Calculated properties

| compound | space group | functional | magnetic moment per atom [Bohr magnetons per atom] |
|---|---|---|---|
| K2LiAlF6 | P-3m1, trigonal | DFT-r2SCAN | 0.00 |
| K3Pb2Sn4H3 | P31m, trigonal | r²SCAN+rVV10 | 0.00 |
| Li10B8C | P-6m2, hexagonal | DFT-r2SCAN | 0.00 |
| BiSn2Se3Br | P4/mmm | r²SCAN+rVV10 | 0.00 |
| IrAl3 | Pm-3n, cubic | DFT-r2SCAN | 0.00 |
| CaMgSn2O6 | R3, rhombohedral | DFT-r2SCAN | 0.00 |
| LiYAuTl | F-43m, cubic | DFT-PBEsol | 0.00 |
| Ag2Te3 | C2/c, monoclinic | r²SCAN+rVV10 | 0.00 |
| PbZr(AsO4)2 | C2/m, monoclinic | DFT-r2SCAN | 0.00 |
| Tl2Cu2HfTe4 | C2/m, monoclinic | r²SCAN+rVV10 | 0.00 |
| Cs2(HF2)Br | C2/m, monoclinic | r²SCAN+rVV10 | 0.00 |
| Cd8Si25C25 | P3m1, trigonal | DFT-PBEsol | 0.00 |
| CaRhP | Pnma, orthorhombic | BEEF-vdW | 0.00 |
| SrCrTe2 | Cmcm, orthorhombic | r²SCAN+rVV10 | 0.00 |
| Li2MgAl2 | R-3m, rhombohedral | DFT-PBEsol | 0.00 |
| RuRhSb2 | Pmc21, orthorhombic | DFT-r2SCAN | 0.00 |